Formula, Space group, Method, Calculated E_g [eV]
Hf2SnSiO8, "P2/m, monoclinic", DD-RSH-CAM, 5.30